Si(111), with one F on each top Si atom, etch step (*Si)SiF3 + HCl(g) → *SiH + SiClF3(g) (HCl breaking the last Si-Si back bond; once the site has reacted with 2 F2), 1.15 nm² cell
functional: rev-vdW-DF2//r2SCAN+rVV10
remark: not checked against measurements; an adsorbed atom starts beneath the surface
pre-reaction adsorption energy (negative = favorable): -0.09 eV
ΔE_rxn (separated reactants → separated products, best site found): -1.29 eV

Si0.5Ge0.5(100)-(2×1), with one Cl on each dimer atom, etch step (*Ge)2(*SiCl)GeCl + HCl(g) → (*Ge)(*SiCl)GeCl2 + *GeH (HCl breaking the Ge-Ge back bond), at the Ge that starts bonded to Cl at 2.16, Ge at 2.44, Ge at 2.45 and Si at 2.47 Å, whose 2.45 Å bond breaks, 1.22 nm² cell
functional: rev-vdW-DF2//r2SCAN+rVV10
remark: not checked against measurements; one random arrangement of the alloy
pre-reaction adsorption energy (negative = favorable): -0.15 eV
product energy relative to the separated reactants: 0.27 eV